Relaxed structures from a DFT study of interstitial Be at the Sb core of the 90° Shockley partial in GaSb (F-43m)

They can include metastable forms and reference structures, such as a clean host or a free molecule. Learned potentials proposed many of the starting structures, and made any amorphous part.

The defect in the dipole's cell (BeGa288Sb288, charge +2), relaxed in r2SCAN:
577
Lattice="21.2393 -21.3152 0.0118 23.7565 21.3152 -0.032 0 0 17.3492" pbc="T T T"
Sb 22.111 -18.202 0.01
Ga 24.59 -17.303 0.012
Sb 16.962 -14.636 0.005
Sb 24.475 -14.646 0.008
Ga 19.472 -13.748 0.011
Ga 26.944 -13.714 0.003
Sb 11.881 -11.111 0.019
Sb 19.437 -11.086 0.008
Sb 26.91 -11.072 0.001
Ga 21.947 -10.204 0.007
Sb 29.42 -7.563 -0.004
Sb 21.985 -7.543 0.009
Ga 16.982 -6.65 0.002
Ga 24.493 -6.652 0.006
Ga 31.913 -6.712 0.011
Ga 9.312 -6.623 0.011
Sb 31.951 -4.066 0.006
Sb 9.223 -3.954 0.015
Sb 17.109 -3.987 -0.001
Sb 24.619 -3.99 0.009
Ga 4.162 -3.097 0.01
Ga 19.66 -3.112 0.009
Ga 27.133 -3.095 0.003
Sb 20.016 -0.463 0.012
Ga 22.535 0.45 0.008
Ga 1.253 0.46 0.022
Sb 22.846 3.1 -0.001
Sb 38.332 3.078 -0.004
Sb 15.512 3.229 0
Ga 33.061 3.928 0.019
Ga 17.988 4.05 0
Ga 25.366 4.008 -0.004
Ga 40.836 4.022 -0.019
Sb 33.085 6.616 -0.005
Sb 18.063 6.682 -0.001
Sb 25.494 6.668 -0.005
Ga 35.624 7.503 -0.008
Ga 20.547 7.558 -0.01
Ga 28.012 7.555 -0.007
Sb 13.114 10.192 -0.015
Sb 20.578 10.205 -0.016
Sb 28.061 10.22 -0.01
Ga 15.616 11.012 -0.003
Ga 23.064 11.104 -0.016
Ga 30.577 11.108 -0.007
Sb 15.598 13.641 0.012
Sb 30.559 13.778 -0.016
Ga 25.524 14.659 -0.021
Ga 34.455 -3.313 0.107
Sb 3.788 -0.439 0.092
Ga 8.601 0.437 0.076
Ga 14.941 0.668 0.337
Sb 34.948 -0.723 0.472
Ga 12.653 0.66 1.342
Sb 37.524 -0.691 1.872
Sb 13.231 -3.864 2.005
Sb 11.866 3.151 2.027
Sb 30.618 -11.09 2.148
Ga 13.174 -6.556 2.095
Ga 38.005 -3.306 2.113
Ga 15.857 -3.051 2.144
Ga 26.325 0.458 2.14
Ga 42.56 0.495 2.096
Ga 29.178 3.981 2.148
Ga 7.03 4.063 2.121
Ga 14.281 4.14 2.133
Ga 9.411 7.594 2.103
Sb 19.304 13.711 2.138
Ga 21.778 14.618 2.144
Sb 21.679 17.274 2.123
Ga 24.143 18.192 2.135
Sb 23.808 20.856 2.145
Sb 18.375 -18.186 2.176
Ga 20.871 -17.288 2.182
Sb 20.739 -14.637 2.177
Sb 28.18 -14.612 2.154
Ga 15.64 -13.808 2.176
Ga 23.234 -13.749 2.175
Sb 15.643 -11.117 2.17
Sb 23.195 -11.093 2.173
Ga 33.114 -10.27 2.166
Ga 10.62 -10.171 2.186
Ga 18.166 -10.214 2.18
Ga 25.686 -10.194 2.175
Sb 33.101 -7.64 2.176
Sb 10.637 -7.47 2.176
Sb 18.212 -7.539 2.188
Sb 25.72 -7.54 2.174
Ga 35.605 -6.885 2.214
Ga 20.741 -6.66 2.181
Ga 28.215 -6.657 2.166
Sb 5.464 -3.963 2.188
Sb 20.876 -3.994 2.19
Sb 28.322 -4 2.174
Ga 23.408 -3.094 2.181
Ga 30.822 -3.134 2.188
Ga 7.974 -3.023 2.224
Sb 31.099 -0.477 2.169
Sb 16.402 -0.433 2.242
Sb 23.757 -0.444 2.174
Ga 18.893 0.442 2.203
Ga 5.095 0.466 2.245
Sb 34.239 3.022 2.241
Sb 4.591 3.108 2.169
Sb 19.143 3.098 2.17
Sb 26.621 3.111 2.153
Ga 36.897 3.807 2.163
Ga 21.637 3.998 2.167
Sb 36.877 6.534 2.164
Sb 21.76 6.655 2.161
Sb 29.28 6.656 2.152
Sb 14.344 6.752 2.167
Ga 16.844 7.547 2.168
Ga 31.818 7.531 2.169
Ga 24.257 7.559 2.161
Sb 16.855 10.179 2.172
Sb 24.306 10.221 2.156
Sb 31.858 10.219 2.158
Ga 19.335 11.066 2.153
Ga 26.81 11.118 2.156
Sb 26.793 13.783 2.151
Ga 29.302 14.684 2.158
Sb 35.59 -4.274 2.26
Sb 7.68 -0.357 2.41
Ga 33.561 0.438 2.366
Sb 12.667 -0.381 3.871
Ga 12.076 -2.98 4.225
Be 36.869 -0.258 4.18
Ga 10.67 4.105 4.226
Sb 22.126 -18.196 4.348
Ga 24.604 -17.292 4.35
Sb 16.949 -14.662 4.345
Sb 24.478 -14.641 4.343
Ga 19.466 -13.767 4.347
Ga 26.958 -13.747 4.338
Sb 11.875 -11.119 4.349
Sb 19.437 -11.104 4.343
Sb 26.914 -11.095 4.338
Ga 14.383 -10.171 4.328
Ga 21.947 -10.214 4.342
Ga 29.398 -10.213 4.324
Sb 21.992 -7.552 4.342
Sb 29.409 -7.57 4.336
Sb 14.409 -7.475 4.302
Ga 31.9 -6.737 4.346
Ga 24.497 -6.648 4.342
Sb 39.245 -4.107 4.299
Sb 24.633 -3.99 4.344
Ga 4.13 -3.114 4.345
Ga 19.619 -3.092 4.35
Ga 27.144 -3.088 4.349
Sb 3.773 -0.452 4.347
Sb 41.457 -0.517 4.272
Ga 1.269 0.469 4.323
Sb 15.433 3.099 4.277
Sb 22.858 3.103 4.331
Sb 8.197 3.228 4.324
Ga 17.92 3.976 4.331
Ga 25.381 4.008 4.324
Ga 40.832 3.995 4.319
Sb 18.035 6.63 4.336
Sb 10.647 6.736 4.256
Sb 25.508 6.673 4.324
Ga 20.524 7.524 4.329
Ga 35.605 7.494 4.327
Ga 13.124 7.596 4.334
Ga 28.028 7.568 4.321
Sb 13.116 10.221 4.334
Sb 20.563 10.178 4.322
Sb 28.084 10.242 4.32
Ga 23.051 11.084 4.325
Ga 30.606 11.149 4.325
Sb 23.022 13.743 4.318
Sb 30.622 13.838 4.32
Ga 18.069 14.563 4.31
Ga 25.512 14.64 4.317
Sb 25.4 17.299 4.309
Ga 20.449 18.123 4.306
Ga 16.953 -6.617 4.352
Ga 9.391 -6.506 4.352
Sb 31.944 -4.097 4.362
Sb 17.047 -3.942 4.362
Sb 9.416 -3.792 4.355
Ga 34.426 -3.309 4.42
Sb 19.978 -0.443 4.421
Sb 27.47 -0.438 4.353
Ga 15.149 0.427 4.393
Ga 22.524 0.451 4.358
Ga 29.997 0.473 4.378
Sb 38.305 3.028 4.352
Sb 30.393 3.111 4.352
Ga 32.976 3.957 4.401
Sb 33.059 6.633 4.361
Ga 15.624 11.017 4.351
Sb 15.61 13.642 4.373
Sb 34.593 -0.668 4.52
Ga 39.065 0.465 4.584
Ga 8.791 0.662 4.679
Ga 11.072 0.648 5.692
Sb 11.819 3.139 6.374
Ga 9.423 7.582 6.443
Sb 18.37 -18.212 6.517
Ga 20.864 -17.299 6.518
Sb 20.736 -14.643 6.517
Sb 28.18 -14.603 6.521
Ga 15.636 -13.805 6.508
Ga 23.233 -13.754 6.514
Sb 15.641 -11.117 6.491
Sb 23.194 -11.095 6.512
Sb 30.628 -11.094 6.485
Ga 10.616 -10.177 6.516
Ga 18.166 -10.224 6.507
Ga 25.685 -10.192 6.503
Ga 33.116 -10.242 6.51
Sb 18.216 -7.554 6.502
Sb 33.114 -7.613 6.516
Sb 10.634 -7.478 6.517
Sb 25.72 -7.536 6.51
Ga 35.607 -6.808 6.546
Ga 20.74 -6.67 6.506
Ga 13.167 -6.562 6.489
Ga 28.218 -6.649 6.508
Sb 5.438 -3.996 6.505
Sb 20.874 -4.008 6.503
Sb 28.332 -3.992 6.522
Sb 13.218 -3.867 6.476
Ga 38.068 -3.241 6.479
Ga 23.4 -3.104 6.506
Ga 30.833 -3.107 6.535
Ga 7.937 -3.049 6.503
Sb 37.577 -0.641 6.542
Sb 23.732 -0.453 6.511
Ga 26.235 0.479 6.496
Ga 42.6 0.463 6.474
Sb 4.59 3.123 6.509
Sb 19.119 3.084 6.504
Sb 26.594 3.124 6.506
Ga 36.886 3.839 6.52
Ga 14.304 4.003 6.463
Ga 21.628 3.981 6.496
Ga 29.136 4.022 6.513
Ga 7.041 4.075 6.519
Sb 21.755 6.643 6.498
Sb 36.871 6.553 6.492
Sb 14.326 6.653 6.483
Sb 29.261 6.683 6.504
Ga 16.817 7.515 6.504
Ga 24.257 7.543 6.494
Ga 31.798 7.552 6.524
Sb 16.845 10.156 6.518
Sb 24.303 10.205 6.492
Sb 31.85 10.232 6.504
Ga 19.329 11.049 6.49
Ga 26.807 11.098 6.491
Sb 19.306 13.696 6.481
Sb 26.782 13.763 6.485
Ga 21.778 14.617 6.491
Ga 29.288 14.656 6.484
Sb 21.684 17.275 6.491
Ga 24.152 18.198 6.484
Sb 23.877 20.868 6.486
Sb 35.625 -4.185 6.584
Ga 15.81 -3.015 6.553
Sb 31.195 -0.463 6.568
Sb 7.345 -0.431 6.61
Ga 18.669 0.443 6.582
Ga 4.868 0.463 6.553
Sb 34.256 3.021 6.578
Sb 16.067 -0.354 6.736
Ga 33.777 0.388 6.804
Sb 11.067 -0.413 8.203
Ga 38.946 0.479 8.55
Sb 14.439 -7.527 8.636
Ga 11.725 -3.009 8.55
Sb 41.407 -0.486 8.618
Ga 29.893 0.477 8.64
Ga 40.823 4.015 8.648
Ga 10.686 4.087 8.559
Sb 10.64 6.716 8.609
Ga 13.128 7.556 8.646
Sb 13.119 10.186 8.649
Sb 22.121 -18.202 8.691
Ga 24.597 -17.3 8.688
Sb 16.952 -14.645 8.677
Sb 24.481 -14.643 8.683
Ga 19.465 -13.752 8.682
Ga 26.948 -13.71 8.677
Sb 11.87 -11.117 8.686
Sb 19.431 -11.091 8.681
Sb 26.914 -11.068 8.675
Ga 14.39 -10.209 8.663
Ga 21.941 -10.208 8.678
Ga 29.407 -10.203 8.654
Sb 29.426 -7.557 8.67
Sb 21.977 -7.548 8.681
Ga 16.975 -6.656 8.673
Ga 24.483 -6.655 8.678
Ga 31.919 -6.71 8.684
Ga 9.31 -6.623 8.686
Sb 31.98 -4.064 8.7
Sb 39.237 -4.14 8.658
Sb 9.222 -3.954 8.689
Sb 17.101 -3.992 8.669
Sb 24.603 -3.996 8.682
Ga 4.165 -3.101 8.69
Ga 19.651 -3.117 8.676
Ga 27.108 -3.092 8.676
Sb 20.002 -0.467 8.676
Sb 27.389 -0.438 8.675
Ga 1.278 0.462 8.727
Ga 22.513 0.453 8.664
Sb 8.262 3.114 8.658
Sb 22.843 3.101 8.673
Sb 30.374 3.105 8.683
Sb 38.313 3.064 8.659
Sb 15.515 3.228 8.673
Ga 32.97 3.939 8.732
Ga 17.993 4.046 8.672
Ga 25.363 4.01 8.677
Sb 33.052 6.622 8.697
Sb 18.067 6.679 8.673
Sb 25.493 6.669 8.672
Ga 35.595 7.496 8.661
Ga 20.55 7.557 8.666
Ga 28.011 7.557 8.679
Sb 20.578 10.206 8.666
Sb 28.059 10.221 8.669
Ga 15.61 11.035 8.684
Ga 23.067 11.098 8.662
Ga 30.577 11.103 8.678
Sb 15.587 13.671 8.711
Sb 23.037 13.754 8.66
Sb 30.559 13.775 8.663
Ga 18.066 14.54 8.653
Ga 25.527 14.653 8.657
Sb 25.426 17.313 8.653
Ga 20.42 18.16 8.652
Ga 34.476 -3.271 8.78
Sb 3.805 -0.441 8.778
Ga 8.6 0.436 8.754
Ga 14.946 0.667 9.008
Sb 34.891 -0.674 9.094
Ga 12.657 0.659 10.015
Sb 37.581 -0.619 10.529
Sb 13.231 -3.865 10.678
Sb 11.869 3.15 10.701
Sb 18.369 -18.196 10.841
Sb 20.736 -14.64 10.847
Sb 28.182 -14.613 10.827
Ga 15.634 -13.808 10.849
Ga 23.23 -13.753 10.846
Sb 15.639 -11.117 10.84
Sb 23.19 -11.097 10.844
Sb 30.624 -11.091 10.818
Ga 33.128 -10.283 10.83
Ga 25.68 -10.2 10.846
Sb 33.12 -7.656 10.833
Sb 10.637 -7.472 10.849
Sb 25.709 -7.547 10.844
Ga 28.204 -6.669 10.836
Ga 13.173 -6.558 10.767
Sb 28.299 -4.014 10.837
Ga 38.004 -3.225 10.8
Ga 15.857 -3.052 10.818
Sb 31.031 -0.483 10.799
Ga 26.186 0.475 10.841
Ga 42.53 0.473 10.806
Sb 4.593 3.108 10.847
Sb 19.144 3.094 10.844
Sb 26.595 3.116 10.85
Ga 36.886 3.832 10.836
Ga 21.636 3.995 10.845
Ga 7.032 4.063 10.797
Ga 14.284 4.139 10.806
Sb 36.864 6.548 10.819
Sb 21.761 6.652 10.838
Sb 14.345 6.752 10.84
Ga 16.846 7.547 10.841
Ga 9.415 7.594 10.775
Ga 24.257 7.558 10.841
Sb 16.855 10.18 10.847
Sb 24.307 10.219 10.836
Sb 31.857 10.214 10.849
Ga 19.335 11.068 10.838
Ga 26.81 11.119 10.837
Sb 19.303 13.715 10.835
Sb 26.794 13.784 10.831
Ga 21.774 14.627 10.824
Ga 29.303 14.685 10.836
Sb 21.672 17.283 10.818
Ga 24.139 18.193 10.816
Sb 23.792 20.854 10.825
Ga 20.862 -17.292 10.851
Ga 10.617 -10.172 10.859
Ga 18.162 -10.216 10.852
Sb 18.205 -7.542 10.86
Ga 35.597 -6.805 10.913
Ga 20.731 -6.664 10.853
Sb 5.466 -3.962 10.867
Sb 20.858 -4 10.862
Ga 23.382 -3.098 10.85
Ga 30.791 -3.141 10.854
Ga 7.977 -3.023 10.902
Sb 16.403 -0.434 10.917
Sb 23.665 -0.442 10.863
Ga 18.896 0.438 10.878
Ga 5.098 0.465 10.932
Sb 34.242 2.976 10.904
Ga 29.155 3.999 10.867
Sb 29.269 6.666 10.852
Ga 31.814 7.523 10.879
Sb 35.569 -4.172 10.98
Sb 7.682 -0.357 11.091
Ga 33.533 0.376 11.12
Sb 12.671 -0.381 12.546
Ga 38.692 0.433 12.815
Ga 12.08 -2.98 12.9
Sb 41.262 -0.469 12.91
Ga 10.672 4.106 12.901
Sb 10.648 6.737 12.93
Sb 22.114 -18.2 13.02
Ga 24.594 -17.3 13.023
Sb 16.957 -14.655 13.01
Sb 24.468 -14.65 13.016
Ga 19.467 -13.762 13.014
Ga 26.949 -13.764 13.011
Sb 11.876 -11.116 13.021
Sb 19.437 -11.1 13.014
Sb 26.898 -11.117 13.01
Ga 29.382 -10.251 12.994
Ga 14.386 -10.167 12.999
Ga 21.944 -10.216 13.013
Sb 21.983 -7.556 13.014
Sb 29.377 -7.618 13.002
Sb 14.408 -7.473 12.975
Ga 31.877 -6.846 12.998
Ga 24.485 -6.657 13.012
Ga 16.953 -6.615 13.027
Ga 9.395 -6.507 13.028
Sb 31.876 -4.229 12.993
Sb 39.215 -4.059 12.994
Sb 24.606 -3.999 13.011
Sb 17.044 -3.942 13.039
Sb 9.421 -3.793 13.031
Ga 4.129 -3.11 13.021
Ga 19.615 -3.094 13.029
Ga 27.109 -3.104 13.004
Sb 3.757 -0.45 13.026
Sb 27.373 -0.449 13.003
Ga 29.871 0.436 12.959
Ga 1.244 0.464 13.007
Sb 15.432 3.1 12.953
Sb 22.848 3.103 13.017
Sb 30.413 3.062 13.032
Sb 38.306 3.075 12.976
Sb 8.199 3.229 12.999
Ga 17.92 3.971 13.005
Ga 25.368 4.016 13.015
Ga 40.821 4.001 12.971
Sb 18.035 6.625 13.007
Sb 25.503 6.679 13.009
Ga 20.523 7.52 13.005
Ga 35.613 7.498 12.997
Ga 13.126 7.595 13.009
Ga 28.021 7.58 13.01
Sb 13.116 10.219 13.009
Sb 20.565 10.174 13
Sb 28.084 10.25 13.003
Ga 15.621 11.022 13.019
Ga 23.049 11.089 13.002
Ga 30.607 11.156 13.006
Sb 15.607 13.65 13.041
Sb 23.021 13.748 12.995
Sb 30.624 13.842 12.998
Ga 18.054 14.602 12.995
Ga 25.51 14.645 12.994
Sb 25.399 17.304 12.987
Ga 20.417 18.194 12.971
Ga 34.295 -3.298 13.148
Sb 19.959 -0.444 13.112
Ga 15.153 0.427 13.07
Ga 22.494 0.454 13.064
Ga 33.04 3.879 13.092
Sb 33.078 6.583 13.056
Ga 8.795 0.664 13.356
Sb 33.801 -0.702 13.611
Ga 11.075 0.649 14.367
Sb 31.192 -0.66 14.96
Sb 11.82 3.14 15.05
Ga 30.75 -3.26 15.145
Ga 37.962 -3.167 15.146
Sb 37.706 -0.495 15.067
Ga 42.486 0.457 15.103
Ga 14.303 4.006 15.139
Ga 9.421 7.577 15.118
Sb 19.303 13.704 15.147
Sb 21.667 17.3 15.145
Sb 23.799 20.871 15.144
Sb 18.347 -18.205 15.18
Ga 20.846 -17.305 15.188
Sb 20.726 -14.649 15.189
Sb 28.177 -14.606 15.196
Ga 23.223 -13.765 15.188
Ga 15.69 -13.748 15.177
Sb 15.667 -11.076 15.165
Sb 23.181 -11.107 15.186
Sb 30.624 -11.1 15.161
Ga 33.115 -10.252 15.19
Ga 10.623 -10.18 15.193
Ga 18.187 -10.2 15.181
Ga 25.671 -10.216 15.177
Sb 25.695 -7.564 15.181
Sb 33.107 -7.625 15.193
Sb 10.638 -7.481 15.194
Sb 18.227 -7.536 15.178
Ga 35.603 -6.82 15.212
Ga 20.75 -6.66 15.183
Ga 28.19 -6.703 15.175
Ga 13.17 -6.562 15.166
Sb 35.573 -4.193 15.249
Sb 28.258 -4.057 15.177
Sb 5.44 -3.991 15.178
Sb 20.88 -4.001 15.182
Sb 13.22 -3.868 15.153
Ga 23.406 -3.101 15.185
Ga 7.94 -3.047 15.177
Ga 15.812 -3.015 15.232
Sb 23.741 -0.451 15.201
Ga 4.867 0.462 15.225
Ga 26.247 0.478 15.188
Sb 4.586 3.123 15.182
Sb 19.114 3.084 15.184
Sb 26.606 3.123 15.181
Ga 21.621 3.98 15.178
Ga 29.156 4.009 15.169
Ga 37.015 3.979 15.173
Ga 7.038 4.073 15.193
Sb 21.752 6.642 15.175
Sb 36.939 6.648 15.165
Sb 14.324 6.656 15.161
Sb 29.271 6.674 15.176
Ga 16.817 7.509 15.173
Ga 24.251 7.548 15.173
Ga 31.809 7.547 15.189
Sb 16.848 10.148 15.181
Sb 24.302 10.21 15.168
Sb 31.856 10.228 15.175
Ga 19.326 11.054 15.161
Ga 26.804 11.106 15.168
Sb 26.782 13.769 15.16
Ga 21.77 14.638 15.158
Ga 29.288 14.663 15.158
Ga 24.138 18.209 15.152
Sb 7.344 -0.429 15.282
Ga 18.663 0.443 15.273
Sb 34.5 3.048 15.26
Sb 16.064 -0.353 15.418
Ga 35.254 0.472 15.461
Sb 11.068 -0.413 16.877
Ga 11.726 -3.009 17.226
Ga 38.896 0.469 17.226
Ga 10.685 4.088 17.234
Ga 14.4 -10.2 17.341
Ga 29.403 -10.208 17.33
Sb 14.445 -7.52 17.314
Sb 39.221 -4.111 17.281
Sb 27.548 -0.452 17.285
Sb 41.37 -0.479 17.309
Ga 30.13 0.459 17.255
Sb 8.261 3.115 17.332
Sb 30.46 3.103 17.31
Sb 10.638 6.717 17.287
Ga 13.124 7.56 17.325
Sb 23.034 13.761 17.323
Ga 18.06 14.559 17.31
Sb 25.422 17.32 17.318
Ga 20.414 18.169 17.315
